Calculated properties

Within r2SCAN on HSE06 geometries, Ca on Y's site next to Ca on Y's site in cubic Y2O3 (space group Ia-3) (charge -1, spin 1/2, on the Y site with 6 O at a mean 2.28 Å and the Y site with 6 O at a mean 2.28 Å, about C1 symmetry, nucleus: Y with 6 O at 2.25 to 2.29 Å, 2.29 Å from the atom with the most spin) (remark: this charge is never the stable one; the isotropic part lacks core polarization) is found to have an isotropic HFCC of ⁸⁹Y of 7.68 MHz and an A_dip(⁸⁹Y) (A∥ = A_iso + 2A_dip) of -0.15 MHz.